compound & system & method & remark & result \\
\hline
a free-standing (010) film of 2 cation layers cut from monoclinic (P21/c) HfO2 & bare & HSE06 on r2SCAN+rVV10 geometries & not checked against measurements; it may have no barrier to the lower form; only metastable; the k-mesh can miss a band edge & average ionization potential of the two surfaces 8.27 eV; mean electron affinity of the two faces 3.41 eV; theoretical bandgap energy (counting any surface states) 4.9 eV \\
m-ZrO2 (010) slab in vacuum (P21/c, 6 cation layers) & pristine surfaces, ε_biaxial = -1.5% & HSE06 on r2SCAN+rVV10 geometries & this method missed its lab check; the k-mesh can miss a band edge & E_vac − E_VBM(bulk) averaged over both surfaces 9.01 eV \\
unsupported 6-cation-layer (001) slab cleaved from ferroelectric o-Hf0.5Zr0.5O2 (Pca21) & polar axis c, Hf and Zr in alternate planes, at -3% biaxial strain, bare, faces named by its polarization as cut & r2SCAN+rVV10 & not checked against measurements; the film left that phase as it relaxed, and what it became depends on the search; the k-mesh can miss a band edge & ionization potential E_vac − E_VBM at the positively polarized surface 7.80 eV; ionisation energy at the polarisation's negative face 7.80 eV; electron affinity (EA) on the face with positive polarisation charge 3.57 eV; depth of the conduction band minimum below the vacuum level of the negative polar face 3.57 eV; theoretical bandgap energy (counting any surface states) 4.2 eV \\